Calculated properties

LuRe2 in P63/mmc, r2SCAN structure
functional: LAK + Boltzmann transport with a constant relaxation time
remark: the same calculation in r2SCAN missed its lab check on Hall coefficients for a constant mean free path; the mean Hall coefficient's sign depends on the scattering that is assumed
weak-field ordinary Hall coefficient at 295 K with the magnetic field along the a axis: -0.621 ×10⁻¹⁰ m³/C
ordinary Hall resistivity per unit field ρ<sub>H</sub>/B at 295 K for weak B along c (negative for electron-like conduction): 5.80 ×10⁻¹⁰ m³/C
orientationally averaged weak-field ordinary Hall coefficient at 295 K: 1.52 ×10⁻¹⁰ m³/C

In<sub>2</sub>IrLa in Cmcm, r2SCAN-relaxed structure, a < c < b
functional: LAK + Boltzmann transport with a constant relaxation time
remark: the same calculation in r2SCAN missed its lab check on Hall coefficients for a constant mean free path; the mean Hall coefficient's sign depends on the scattering that is assumed
weak-field ordinary Hall coefficient at 295 K with the magnetic field along the a axis: -2.50 ×10⁻¹⁰ m³/C
low-field Hall coefficient R<sub>0</sub> for H ∥ b at T = 295 K: 3.42 ×10⁻¹⁰ m³/C
ordinary Hall resistivity per unit field ρ<sub>H</sub>/B at 295 K for weak B along c (negative for electron-like conduction): 0.519 ×10⁻¹⁰ m³/C
orientationally averaged weak-field ordinary Hall coefficient at 295 K: 0.480 ×10⁻¹⁰ m³/C

RuLu<sub>3</sub> in Pnma, r2SCAN cell and atomic positions, with b > a > c
functional: PBEsol + Boltzmann transport with a constant relaxation time
remark: the same calculation in r2SCAN missed its lab check on Hall coefficients for a constant mean free path
weak-field ordinary Hall coefficient at 295 K with the magnetic field along the a axis: -5.74 ×10⁻¹⁰ m³/C
low-field Hall coefficient R<sub>0</sub> for H ∥ b at T = 295 K: -7.05 ×10⁻¹⁰ m³/C
ordinary Hall resistivity per unit field ρ<sub>H</sub>/B at 295 K for weak B along c (negative for electron-like conduction): -3.32 ×10⁻¹⁰ m³/C
orientationally averaged weak-field ordinary Hall coefficient at 295 K: -5.37 ×10⁻¹⁰ m³/C

CrTa<sub>2</sub>B<sub>2</sub> in P4/mbm, r2SCAN lattice parameters and atomic positions
functional: PBEsol + Boltzmann transport with a constant mean free path
remark: the same calculation in r2SCAN missed its lab check; a component's sign depends on the scattering that is assumed
weak-field ordinary Hall coefficient at 295 K with the magnetic field along the a axis: 2.10 ×10⁻¹⁰ m³/C
ordinary Hall resistivity per unit field ρ<sub>H</sub>/B at 295 K for weak B along c (negative for electron-like conduction): -9.38 ×10⁻¹⁰ m³/C
orientationally averaged weak-field ordinary Hall coefficient at 295 K: -1.72 ×10⁻¹⁰ m³/C

pyrite-type copper ditelluride, r2SCAN lattice parameters and atomic positions
functional: HSE06 + Boltzmann transport with a constant relaxation time
remark: the same calculation in r2SCAN missed its lab check on Hall coefficients for a constant mean free path
weak-field ordinary Hall coefficient at 295 K: 1.93 ×10⁻¹⁰ m³/C

L12 ScIr3 in Pm-3m, r2SCAN structure
functional: PBEsol + Boltzmann transport with a constant mean free path
remark: the same calculation in r2SCAN missed its lab check
weak-field ordinary Hall coefficient at 295 K: 0.460 ×10⁻¹⁰ m³/C

Y3Ni4B4C3 in I4/mmm, r2SCAN structure
functional: r²SCAN + Boltzmann transport with a constant relaxation time
remark: this method missed its lab check on Hall coefficients for a constant mean free path
weak-field ordinary Hall coefficient at 295 K with the magnetic field along the a axis: -5.23 ×10⁻¹⁰ m³/C
ordinary Hall resistivity per unit field ρ<sub>H</sub>/B at 295 K for weak B along c (negative for electron-like conduction): -4.98 ×10⁻¹⁰ m³/C
orientationally averaged weak-field ordinary Hall coefficient at 295 K: -5.15 ×10⁻¹⁰ m³/C

Al<sub>2</sub>Pt<sub>3</sub>Sr in P6/mmm, r2SCAN lattice parameters and atomic positions
functional: PBEsol + Boltzmann transport with a constant relaxation time
remark: the same calculation in r2SCAN missed its lab check on Hall coefficients for a constant mean free path; so anisotropic that a polycrystal's value can lie far from the mean
weak-field ordinary Hall coefficient at 295 K with the magnetic field along the a axis: -0.224 ×10⁻¹⁰ m³/C
ordinary Hall resistivity per unit field ρ<sub>H</sub>/B at 295 K for weak B along c (negative for electron-like conduction): -2.79 ×10⁻¹⁰ m³/C
orientationally averaged weak-field ordinary Hall coefficient at 295 K: -1.08 ×10⁻¹⁰ m³/C